Simulation summary

Q: What does MACE-MPA-0 (machine-learned potential) give for AsGaPTl [Pmm2] ((001)-plane biaxial strain: +1.5%) (remark: without LO-TO splitting)?
A: The top zone-centre optical mode is 275 cm^-1.

Q: What does DFT-PBE give for Al3O6Sc [P-3m1] (external pressure of 8 GPa) (remark: without LO-TO splitting)?
A: The top zone-centre optical mode is 775 cm^-1.

Q: What does SevenNet-0 (machine-learned potential) give for LiHf5 [P-62m] (remark: without LO-TO splitting)?
A: The top zone-centre optical mode is 312 cm^-1.

Task: estimate the DFT-PBE result for KS2Y [R-3m] ((0001) biaxial strain, ε∥ = +3%, ε⊥ = 0) (remark: without LO-TO splitting).
Answer: top zone-centre optical mode 247 cm^-1